- bare Ru(0001), reaction APTES → Si(OEt)2(C3H8N)* + OEt* (APTES = (3-aminopropyl)triethoxysilane), 1.01 nm² cell: optB88-vdW//r2SCAN+rVV10 (remark: r2SCAN+rVV10 missed its lab check on barriers; crowded by its periodic images) reaction barrier from the adsorbed state 0.20 eV, transition-state energy relative to the separated reactants -2.05 eV
- a-InGaZnO4 obtained at a quenching rate of 3 K ps⁻¹, In atom (bonded to 6 O; 3.87 Å from the defect) at an O vacancy holding two H (charge +2; as one H on metal and a hydroxyl; the missing O was bonded to 2 In and 1 Ga; nearest metals Ga at 1.9 Å, In at 2.0 Å, In at 2.3 Å, Ga at 3.3 Å and Zn at 3.6 Å): HSE06 on r2SCAN geometries (remark: such values missed their lab check, which had only other elements; a learned potential made the glass) indium-115 quadrupolar coupling C_Q 201 MHz
- two-atom system of uncharged Na and Tl in free space, lowest unrestricted SCF solution located: scalar-relativistic r2SCAN net unpaired electron count at an internuclear distance of 1.3 Å 2, net unpaired electron count at an internuclear distance of 1.4 Å 2, net unpaired electron count at an internuclear distance of 1.5 Å 2, net unpaired electron count at an internuclear distance of 1.6 Å 2, net unpaired electron count at an internuclear distance of 1.8 Å 2, net unpaired electron count at an internuclear distance of 2 Å 2
- gas-phase reaction [Sc(SiMe3)3]2 → 2 Sc(SiMe3)3: a collision-limit estimate on r2SCAN-D4//PBE0-D3(BJ) (remark: not checked against measurements) log10 of an upper bound on the high-pressure rate constant in s⁻¹ at 200 °C -15.9, log10 of an upper bound on the high-pressure rate constant in s⁻¹ at 300 °C -9.3, log10 of an upper bound on the high-pressure rate constant in s⁻¹ at 400 °C -4.7
- adsorbed Al(CH3CH(CH2)CH3)I2 on γ-TiAl(110) with Al termination: optB88-vdW//rev-vdW-DF2 (remark: the same calculation in rev-vdW-DF2 missed its lab check on binding energies; some starts fell apart, so it may be short-lived) harmonic Gibbs free energy of adsorption at 10 Pa and 200 °C -0.57 eV, harmonic Gibbs free energy of adsorption at 10 Pa and 300 °C -0.28 eV, harmonic Gibbs free energy of adsorption at 10 Pa and 400 °C 0.00 eV
- amorphous Al2O3 on amorphous SiO2, Al atom (bonded to 4 O at 1.70 to 1.80 Å; 2.3 Å from the defect's centre; at the interface) at interstitial H (charge +1; 1.5 Å into the amorphous SiO2 from the interface) in a stack: r2SCAN ΔSCF on HSE06 geometries (remark: atoms' shifts narrowly missed their lab check; one small model of the interface; includes a wider rearrangement of the stack; the frozen core made Al's shifts 12% off in test molecules; not converged with the cell's size) Al 2p core-level shift with respect to the mean binding energy in the interior of a-Al2O3 without the defect 0.57 eV
- reaction Co(CH2CHCH2)* → Co* + CH2CHCH2* on Si-terminated CoSi2(111) precovered with 16.1 Si per nm², slab area 1.12 × 10⁻¹⁴ cm² per cell: rev-vdW-DF2 (remark: this method puts whole depositions too far uphill) surface reaction energy ΔE, each adsorbate in its own cell 0.28 eV
- O-transfer step from adsorbed MoO2 to the Mo(111) surface, MoO2* → MoO* + O*: harmonic transition-state theory on rev-vdW-DF2 (remark: this method missed its lab check on barriers) log10 k_fwd (s⁻¹) at 200 °C 1.3, log10 k_fwd (s⁻¹) at 300 °C 3.4, log10 k_fwd (s⁻¹) at 400 °C 4.8, log₁₀(k_−1/s⁻¹), reverse step, per site with θ = 1 for each reacting adsorbate, T = 300 °C 7.1
- SiH4 adsorbed on bare α-quartz SiO2(0001), closed by siloxane bridges, coverage 0.70 per nm², intact: RPA+rSE@PBEsol//r2SCAN+rVV10 (remark: not checked against measurements) electronic adsorption energy ΔE_ads, exothermic negative -0.16 eV
- initially clean TiN(100) after adsorption of 11.2 Br atoms per nm², periodic surface cell, 0.71 nm² in area: r2SCAN+rVV10 (remark: a rebuilt layer, which a real surface needn't reach) initial-state mean Bader charge of the surface titanium atoms that go on to bond 1 added Br 1.84 e, mean atoms-in-molecules (AIM) Bader charge after the modification for surface Ti having 1 added Br in its coordination shell 1.99 e, mean d(Ti–N) of intact back bonds, pre-modification, surface Ti receiving 1 added Br 2.092 Å, mean bond distance from surface Ti carrying 1 added Br to its back-bonded N neighbours, intact bonds, after modification 2.143 Å
- Nb(CH2)(CH3)2Cl2 adsorbed on Si-terminated NbSi2(10-12): rev-vdW-DF2 (remark: a bond is so stretched that an adsorbate may be little more than its pieces; some starts fell apart, so it may be short-lived) q_Bader(ads) -1.76 e, ΔWF on adsorption, 1.53 nm² per adsorbate -0.18 eV, harmonic ν_max of the adsorbate 3031 cm^-1
- HBr adsorption complex on clean Ni(111), non-dissociative adsorption, θ = 1.20 nm⁻²: r2SCAN+rVV10 (remark: at best metastable, as a reacted form is lower in r2SCAN+rVV10) shortest interfacial Br-Ni bond, adsorbate Br to substrate Ni 2.58 Å, largest Br-H bond length change upon adsorption 0.016 Å
- reaction in water of the HF2⁻ anion with the silicon nitride model compound Si(NH2)2F-NHSiH3 to break the Si–N bond, 6 extra explicit H2O, [etchant] = 1 M, associative alternative to the lowest pathway found: PBE0-D3(BJ)/SMD//B3LYP-D4 (remark: this method missed its lab check; ωB97M-V's Si-N barriers are far below those from measured etch rates) ΔG‡ at 25 °C (maximum rise in G from the reactants or any prior minimum) 60.3 kJ mol⁻¹
- hafnium zirconate in #7, complex of substitutional yttrium on the zirconium site and an oxygen-site vacancy, polar orthorhombic phase, Hf and Zr in alternate (001) planes, charge +1, on the O site with 2 Zr at 2.04 to 2.16 Å and 1 Hf at 2.13 Å, atom: Y with 7 O at 2.18 to 2.87 Å, part of the defect: r2SCAN meta-GGA ground-state Bader charge of Y 2.22 e
- a-In–Ga–Zn–O with cation ratio In:Ga:Zn = 5:1:3, O atom (bonded to 3 In; 3.32 Å from the defect) at an O vacancy holding two H (charge 0; as two H on metals; the missing O was bonded to 3 In and 1 Zn; nearest metals In at 2.0 Å, In at 2.5 Å, Zn at 2.5 Å, In at 2.7 Å and In at 2.8 Å): r2SCAN meta-GGA (remark: such values missed their lab check; a learned potential made the glass; includes a lasting rearrangement of the glass) ¹⁷O quadrupole coupling constant (C_Q) 6.03 MHz, quadrupole asymmetry parameter η 0.40
- Al atom inserted into amorphous MgAl2O4, net charge +3, mean of the cells: HSE06 on r2SCAN geometries (remark: not checked against measurements; a learned potential made the glass; a lower path may be missing) migration energy barrier to a distance of 10 Å, referenced to the lowest site 3.56 eV